[RPBE//rev-vdW-DF2] surface-bound TaI₃ on aluminum-terminated Al₃Ta(110) (remark: the same calculation in rev-vdW-DF2 missed its lab check on binding energies): Gibbs free energy change on adsorption (harmonic) at 200 °C and 10 Pa = -1.78 eV, Gibbs free energy change on adsorption (harmonic) at 300 °C and 10 Pa = -1.48 eV, Gibbs free energy change on adsorption (harmonic) at 400 °C and 10 Pa = -1.19 eV
[r2SCAN on r2SCAN+rVV10 geometries] Al vacancy at the 180° domain wall on (101̄0) in wurtzite AlN, the zigzag inversion boundary IDB*, charge -3, one defect per 93 Å² of wall (remark: not checked against measurements; uncorrected for its images' field, which can attract the wall): domain-wall binding energy of the defect (positive = bound) = 0.624 eV, absolute energy difference between the two domains = 0.000 eV
[r²SCAN] amorphous In2O3, metal with a share of the trapped electrons at an O vacancy holding one H (charge -1; with two electrons trapped on metals) (remark: such values missed their lab check, which had only other elements; a learned potential made the glass; most sites may ionize in a larger cell; some sites include a lasting rearrangement of the glass; most sites are probably less stable than at charge +1): average absolute ¹¹⁵In quadrupole coupling constant C_Q over 5 sites occupied by In = 241 MHz, minimum magnitude of the ¹¹⁵In quadrupolar coupling constant C_Q over 5 In sites = 157 MHz, unsigned quadrupolar coupling C_Q of the ¹¹⁵In nucleus, greatest value among 5 sites where the species is In = 376 MHz, site-to-site variation in the absolute ¹¹⁵In quadrupole coupling constant C_Q (1σ, 5 indium sites) = 82 MHz
[ωB97X-D3(BJ)] gaseous SiMe2Cl2⁻, doublet, anion of: dichlorodimethylsilane (remark: the ion is at best metastable): Hirshfeld charge of the silicon atom = 0.15 e, Hirshfeld group charge of each methyl ligand = -0.19 e, Hirshfeld net atomic charge on each chlorine = -0.38 e, Hirshfeld spin population ρ_spin(Si) = 0.60, Hirshfeld N_α − N_β for each methyl ligand = 0.05, Hirshfeld atomic spin population of each Cl = 0.15
[one-shot HSE06 on r2SCAN+rVV10 orbitals and geometries] a free-standing (0001) film of 6 cation layers cut from wurtzite (P63mc) GaN, 2×2 cell, with 3 × (Cl⁻ added on the positive face and H⁺ added on the negative face) per 35 Å² cell (remark: not checked against measurements): specific surface energy (mean of both faces, relative to the crystal and free HCl at 0 K) = -0.06 J m-2, total energy minus the energies of bulk wurtzite (B4, P63mc) and isolated HCl at 0 K = -10.2 meV per cation
[r²SCAN] amorphous 1:1:2 indium-gallium-zinc oxide, In atom (bonded to 6 O; 2.87 Å from the defect) at interstitial H (charge +1; as a hydroxyl; nearest metals Zn at 2.3 Å, Zn at 2.5 Å, Ga at 2.5 Å, In at 2.9 Å and Ga at 3.0 Å) (remark: such values missed their lab check, which had only other elements; a learned potential made the glass): C_Q (e²qQ/h) of ¹¹⁵In = -256 MHz, EFG asymmetry parameter η = 0.83
[PBE0-D3(BJ)//ωB97X-D3(BJ)] gas-phase reaction Si(CH3)3(NHSi(CH3)3) + Si(OH)2(OSiH3)2 → Si(CH3)3(OSi(OH)(OSiH3)2) + Si(CH3)3(NH2), second reactant: a molecular model of a geminal silanol; surface modeled: silica (remark: not checked against measurements): singlet TS enthalpy relative to isolated reactants (T = 298 K) = 49.5 kJ mol⁻¹
[LAK on r2SCAN geometries] 4H-SiC (P63mc) with P on 0.781% of the C sites (3.8×10²⁰ cm⁻³), periodic array of neutral dopants, site beside 4 Si (quasi-cubic), at the undoped r2SCAN lattice, site symmetry 3m, no spin-orbit coupling (remark: not checked against measurements; another form is close in energy, and other methods may prefer it): number of free electrons per dopant atom = 1
[PBEsol ΔSCF on r2SCAN+rVV10 geometries] clean α-Al₂O₃(0001), C atom (in C3H9Si; bonded to 3 H and Si; C-Si 1.90 Å) of the adsorbed product of the step SiMe3Cl → SiMe3* + Cl*, coverage 0.73 per nm² (remark: its lab check passed, but had no case like this; the product may have lower forms): C 1s core ionization energy (relative to the vacuum level of the surface with no adsorbate, calibrated using one experimental peak) = 289.54 eV
[binary-encounter-Bethe (BEB) theory on Hartree-Fock orbitals with an ωB97M-V threshold] gaseous SiH2(NSi2H6), name: (disilylamido)dihydridosilicon (remark: not checked against measurements): total electron ionization cross section at 50 eV = 13.4 Å², total electron ionization cross section at 70 eV = 13.7 Å², total electron ionization cross section at 100 eV = 12.9 Å², total electron ionization cross section at 200 eV = 9.74 Å², total electron ionization cross section at 500 eV = 5.48 Å², total electron ionization cross section at 1000 eV = 3.26 Å²
[r2SCAN+rVV10] Si₀.₅Ge₀.₅(100)(2×1) with two Cl per dimer (one on each atom), etch step (*Si)GeCl3 → *SiCl + GeCl2(g) (GeCl2 leaving; once the site has reacted with 2 HCl), at the Ge that starts bonded to Cl at 2.15, Cl at 2.16, Cl at 2.16 and Si at 2.45 Å, whose 2.16 Å bond breaks, whose 2.45 Å bond breaks, 1.22 nm² cell (remark: this method missed its lab check on barriers; includes the strain of a crowded layer; may include the relief of strain in an etched pit; one random arrangement of the alloy): reverse activation barrier with respect to the adsorbed final state = 0.99 eV
[r2SCAN-D4//PBE0-D3(BJ)] gas-phase reaction W(CO)5(CNMe) → W(CO)4(CNMe) + CO, CNMe: methyl isocyanide (remark: this method missed its lab check): bond strength as the dissociation enthalpy at T = 298 K = 198.6 kJ mol⁻¹
[r²SCAN] baddeleyite (zirconium oxide), diffusion of the C_O-V_O complex, path: the lowest for long-range travel along one line, charge 0 (remark: a rival form or path lies close; not checked against measurements): diffusion barrier at -1.5% volume change under isotropic (hydrostatic) strain = 2.843 eV, diffusion barrier at +1.5% volume change under isotropic (hydrostatic) strain = 2.373 eV, migration energy at +2% biaxial strain in the (001) plane = 2.633 eV, diffusion barrier under uniaxial [100] loading, strain -1% = 2.819 eV, diffusion barrier under uniaxial [100] loading, strain +1% = 2.399 eV
[HSE06 on r2SCAN+rVV10 geometries] polar o-ZrO₂ with 6.25% of the cations replaced by Ge, (111) film at +1% biaxial strain, one quasi-random Zr30Ge2O64 cell, uniform polarization reversal through the tetragonal structure: calculated energy band gap (at the transition state) = 5.53 eV
[TASK on r2SCAN geometries] 3C-SiC (F-43m) containing 1.5×10²¹ cm⁻³ of substitutional Ga_Si (3.12% of the Si sublattice), periodic array of neutral dopants, at the undoped r2SCAN lattice, no spin-orbit coupling (remark: the same calculation in HSE06 missed its lab check): plasma effective mass of holes (undoped host, rigid bands, same carrier density) = 0.675 m_0, bare plasma frequency ω_p of the pristine host under rigid-band p-type doping to the same carrier density = 1.76 eV
[r²SCAN] amorphous In-Ga oxide (In:Ga = 1:1), O atom (bonded to 1 In and 2 Ga; 3.42 Å from the defect) (the higher in shift of 2 such) at interstitial H (charge +1; as a hydroxyl; nearest metals In at 2.6 Å, In at 2.7 Å, In at 2.7 Å, In at 3.0 Å and Ga at 3.0 Å) (remark: not checked against measurements; a learned potential made the glass; includes a lasting rearrangement of the glass; without the cell's charged background, about 0.2 eV higher per unit of positive charge; with the core hole its sign may differ): O 1s XPS binding energy shift (initial-state approximation) referenced to the mean of all O sites in the defect-free film = 0.57 eV, initial-state ΔBE(O 1s) vs. the same atom without the defect = 0.06 eV
[B2GP-PLYP-D3(BJ)//ωB97X-D3(BJ)] gas-phase dissociative electron attachment e⁻ + PCl2(OEt) → PCl(OEt) + Cl⁻ (remark: not checked against measurements): thermochemical reaction threshold ΔE(0 K) = -0.01 eV
[r²SCAN] amorphous 4:2:3 indium-gallium-zinc oxide, Zn atom (bonded to 4 O; to 5 O without the defect; 2.31 Å from the defect) at an O vacancy holding one H (charge -1; as H on metal; the missing O was bonded to 3 In and 1 Zn; nearest metals In at 2.2 Å, In at 2.2 Å, Zn at 2.3 Å, In at 2.3 Å and Ga at 3.2 Å) (remark: such values missed their lab check; a learned potential made the glass; it may ionize in a larger cell; metals trap two of the electrons, and in HSE06 such forms are almost never as stable as charge +1): ⁶⁷Zn NQCC (C_Q) = -22.0 MHz, EFG asymmetry parameter η = 0.49
[PBE0-D3(BJ)//ωB97X-D3(BJ)] gas-phase dissociative ionization e⁻ + SeCl(OiPr) → Se(OiPr) + Cl⁺ + 2 e⁻ (remark: not checked against measurements): thermochemical reaction threshold ΔE(0 K) = 15.64 eV
[LAK on r2SCAN geometries] amorphous In-Ga-Zn oxide (In:Ga:Zn = 3:2:1), In atom (bonded to 5 O; 3.39 Å from the defect) at an O vacancy holding one H (charge +1; as H on metal; the missing O was bonded to 2 In and 2 Ga; nearest metals Ga at 2.1 Å, In at 2.2 Å, In at 2.2 Å, Ga at 2.4 Å and In at 3.5 Å) (remark: such values missed their lab check, which had only other elements; a learned potential made the glass): C_Q (e²qQ/h) of ¹¹⁵In = 132 MHz
[DD-r2SCAN] beta-silicon nitride, nitrogen-site vacancy neighboring magnesium incorporated on the silicon sublattice (V_N–Mg_Si), on the N site with 3 Si neighbours at a mean 1.73 Å, net spin 0 μB at charge -1 and 1 μB at charge -2 (remark: such values missed their lab check): E_em^vert (e⁻ capture, initial q = -1) = 1.06 eV, vertical excitation energy from the defect level to the CBM, initial charge state -2 = 3.10 eV, E_em for hole capture at q = -2 (vertical, if radiative) = 3.85 eV, vertical photoionization energy for hole emission from charge state -1 = 5.90 eV
[detailed balance with unit sticking on r2SCAN+rVV10//rev-vdW-DF2] SiBr₂I₂ on Si-terminated tetragonal WSi₂(112) (remark: the same calculation in rev-vdW-DF2 missed its lab check on binding energies; an adsorbate has partly split; a pose with a barely broken bond is lower; some starts fell apart, so it may be short-lived): log10 of the rate constant for desorption in s⁻¹ at 200 °C = 5.6, log10 of the rate constant for desorption in s⁻¹ at 300 °C = 7.4, log10 of the rate constant for desorption in s⁻¹ at 400 °C = 8.7
[transition-state theory on HSE06-D3(BJ)//r2SCAN+rVV10] amorphous HfO₂ surface bearing 6.7 OH groups per nm², reaction O-H* + HfCl4 → O-HfCl3* + HCl at a full inhibitor layer of butylphosphonic acid (bound by BuPO3H2 + OH* → PC4H10O3* + H2O; 3.3 per nm²), 1.19 nm² cell, gas at 10 Pa (remark: not checked against measurements; one patch of a glass that a learned potential made; the top may be a constrained point on the way into the layer; with estimated vibrations): log10(r_net / s⁻¹) per site at 150 °C, competing reactions neglected = 2.1, log10(r_net / s⁻¹) per site at 250 °C, competing reactions neglected = 3.1, log10(r_net / s⁻¹) per site at 350 °C, competing reactions neglected = 2.5
[GGA-PBEsol] perovskite-type CaTiO₃, (111) film at +2% biaxial strain, space group Pc, pseudocubic axes a ≤ b ≤ c, single domain at 0 K and fixed strain (remark: the same calculation in r2SCAN+rVV10 missed its lab check; seems to include a switch that may be irreversible; the cell is polar, so this may be a frozen ferroelectric's response; r2SCAN+rVV10 overestimates undoped CaTiO3's permittivity): effective out-of-plane k value over ±1 MV/cm = 304, through-thickness polarization induced by a 1 MV/cm field (polarity with the weaker response) = 26.79 μC/cm2, stored energy density U (E = 1 MV/cm, out of plane, stiffer polarity) = 12.13 J/cm³